Task: estimate the PBEsol result for a (001) film of Cr$_2$W (about 13 Å thick).
Answer: electron work function 3.88 eV

Task: estimate the PBEsol result for a (11-20) film of Zn$_2$Au$_4$YMg (about 9 Å thick, with Cu for the outermost Au).
Answer: electron work function 3.74 eV

Task: estimate the PBEsol result for the (010) face of RuTa (space group Cmmm, orthorhombic) (10.1 Å film).
Answer: electron work function 4.27 eV

Q: What does HSE06 give for the (110) face of Mo$_4$W$_3$Ta$_4$ (space group C2/m, monoclinic) (8.9 Å film)?
A: The electron work function is 4.56 eV.

Task: estimate the HSE06 result for the (11-20) surface of Sc4C2F (space group R-3m) (8.2 Å film).
Answer: electron work function 3.04 eV

Q: What does PBEsol give for the (10$\bar{1}$0) face of Ga$_2$ZnAg$_4$Ca (space group R$\bar{3}$m, rhombohedral) (3.9 Å film) (remark: doubtful)?
A: The electron work function is 3.48 eV.

Q: What does r²SCAN give for a (010) film of Al$_3$Au$_2$NiZrSc$_2$ (about 12 Å thick ({10-10} on the underlying hexagonal axes), with Ag for the outermost Au)?
A: The electron work function is 3.72 eV.

Task: estimate the MS-B86bl result for the (010) face of BiAg$_3$Te$_4$ (space group Pmn2$_1$, orthorhombic) (15.5 Å film).
Answer: electron work function 4.81 eV